DFT results

According to r2SCAN meta-GGA, barium zirconate (BaZrO3) in #221 (cubic perovskite structure, in tension along [111], other stresses relaxed) (remark: past the first instability in r2SCAN) has a transverse strain perpendicular to the loading direction and to [1-10] at 22.5% tensile strain of -4.7 %, a transverse strain perpendicular to the loading direction and to [1-10] at 25% tensile strain of -5.1 %, a transverse strain perpendicular to the loading direction and to [1-10] at 27.5% tensile strain of -5.4 %, a transverse strain perpendicular to the loading direction and to [1-10] at 30% tensile strain of -5.7 %, a transverse strain perpendicular to the loading direction and to [1-10] at 32.5% tensile strain of -5.9 % and a transverse strain perpendicular to the loading direction and to [1-10] at 35% tensile strain of -6.2 %.

At the r2SCAN meta-GGA level, Ni2Al3 in #164 (D513 structure, in tension along [10-10], other stresses relaxed) shows a transverse strain perpendicular to the loading direction and to [-12-10] at 15% tensile strain of -1.1 %, a transverse strain perpendicular to the loading direction and to [-12-10] at 17.5% tensile strain of -1.1 %, a transverse strain perpendicular to the loading direction and to [-12-10] at 20% tensile strain of -1.1 % and a transverse strain perpendicular to the loading direction and to [-12-10] at 22.5% tensile strain of -0.9 %.

At the r2SCAN meta-GGA level, indium arsenide (InAs) in #216 (under a constant hydrostatic pressure of 4 GPa, in tension along [111], other stresses relaxed, stress and strain counted from the hydrostatic state) shows a lateral strain ε_lat parallel to [1-10] at 1% axial extension of -0.3 %, a lateral strain ε_lat parallel to [1-10] at 2.5% axial extension of -0.7 %, a lateral strain ε_lat parallel to [1-10] at 5% axial extension of -1.3 %, a lateral strain ε_lat parallel to [1-10] at 7.5% axial extension of -1.8 %, a lateral strain ε_lat parallel to [1-10] at 10% axial extension of -2.3 % and a lateral strain ε_lat parallel to [1-10] at 12.5% axial extension of -2.7 %.

At the r2SCAN meta-GGA level, ruthenium (Ru) in #225 (under a constant hydrostatic tension of 2 GPa, in tension along [111], other stresses relaxed, stress and strain counted from the hydrostatic state) (remark: past the first instability in r2SCAN) shows a transverse strain perpendicular to the loading direction and to [1-10] at 20% tensile strain of -2.6 % and a transverse strain perpendicular to the loading direction and to [1-10] at 22.5% tensile strain of -2.9 %.

At the r2SCAN meta-GGA level, NbAl3 in I4/mmm (D022 structure, under a constant hydrostatic tension of 2 GPa, in tension along [001], other stresses relaxed, stress and strain counted from the hydrostatic state) (remark: past the first instability in r2SCAN) shows a lateral strain ε_lat parallel to [100] at 17.5% axial extension of -1.1 %, a lateral strain ε_lat parallel to [100] at 20% axial extension of -1.2 %, a lateral strain ε_lat parallel to [100] at 22.5% axial extension of -1.3 %, a lateral strain ε_lat parallel to [100] at 25% axial extension of -1.4 %, a lateral strain ε_lat parallel to [100] at 27.5% axial extension of -1.5 % and a lateral strain ε_lat parallel to [100] at 30% axial extension of -1.5 %.

At the r2SCAN meta-GGA level, an ordered alloy with Y on 1 of 4 Al sites in AlN in P63mc (wurtzite structure, neutral Al3YN4 cell of symmetry P3m1, Y fills whole (0001) planes, in tension along [0001], other stresses relaxed) (remark: the cell distorts with no load, and only one orientation of that was followed; a plane has slipped, so the cell is no longer wurtzite) shows a lateral strain ε_lat parallel to [2-1-10] at 1% axial extension of -0.2 %, a lateral strain ε_lat parallel to [2-1-10] at 2.5% axial extension of -0.4 %, a lateral strain ε_lat parallel to [2-1-10] at 5% axial extension of -0.8 %, a lateral strain ε_lat parallel to [2-1-10] at 7.5% axial extension of -1.1 %, a lateral strain ε_lat parallel to [2-1-10] at 10% axial extension of -1.2 % and a lateral strain ε_lat parallel to [2-1-10] at 12.5% axial extension of -1.3 %.

According to r2SCAN meta-GGA, niobium nitride (NbN) in #225 (under a constant hydrostatic pressure of 4 GPa, in tension along [111], other stresses relaxed, stress and strain counted from the hydrostatic state) (remark: in r2SCAN the structure is unstable, or nearly so, even before it's strained) has a lateral strain ε_lat parallel to [1-10] at 30% axial extension of -8.0 %, a lateral strain ε_lat parallel to [1-10] at 32.5% axial extension of -8.3 %, a lateral strain ε_lat parallel to [1-10] at 35% axial extension of -8.5 %, a lateral strain ε_lat parallel to [1-10] at 37.5% axial extension of -8.6 %, a lateral strain ε_lat parallel to [1-10] at 40% axial extension of -8.8 % and a lateral strain ε_lat parallel to [1-10] at 42.5% axial extension of -8.9 %.

At the r2SCAN+rVV10 level, tin disulfide (SnS2) in #164 (1T polytype, in tension along [10-10], other stresses relaxed) shows a transverse strain perpendicular to the loading direction and to [-12-10] at 1% tensile strain of -0.3 %, a transverse strain perpendicular to the loading direction and to [-12-10] at 2.5% tensile strain of -0.8 %, a transverse strain perpendicular to the loading direction and to [-12-10] at 5% tensile strain of -1.9 %, a transverse strain perpendicular to the loading direction and to [-12-10] at 7.5% tensile strain of -3.1 %, a transverse strain perpendicular to the loading direction and to [-12-10] at 10% tensile strain of -4.2 % and a transverse strain perpendicular to the loading direction and to [-12-10] at 12.5% tensile strain of -5.1 %.

At the r2SCAN meta-GGA level, ZrN in Fm-3m (in tension along [110], other stresses relaxed) shows a transverse strain perpendicular to the loading direction and to [001] at 1% tensile strain of -0.4 %, a transverse strain perpendicular to the loading direction and to [001] at 2.5% tensile strain of -1.0 %, a transverse strain perpendicular to the loading direction and to [001] at 5% tensile strain of -1.9 %, a transverse strain perpendicular to the loading direction and to [001] at 7.5% tensile strain of -2.6 %, a transverse strain perpendicular to the loading direction and to [001] at 10% tensile strain of -3.2 % and a transverse strain perpendicular to the loading direction and to [001] at 12.5% tensile strain of -3.6 %.

According to r2SCAN meta-GGA, cobalt aluminide (CoAl) in #221 (in tension along [211], other stresses relaxed) (remark: run without spin, though a magnetic state lies lower at the highest stress) has a lateral strain ε_lat parallel to [01-1] at 1% axial extension of -0.3 %, a lateral strain ε_lat parallel to [01-1] at 2.5% axial extension of -0.7 %, a lateral strain ε_lat parallel to [01-1] at 5% axial extension of -1.5 %, a lateral strain ε_lat parallel to [01-1] at 7.5% axial extension of -2.3 %, a lateral strain ε_lat parallel to [01-1] at 10% axial extension of -3.2 % and a lateral strain ε_lat parallel to [01-1] at 12.5% axial extension of -4.1 %.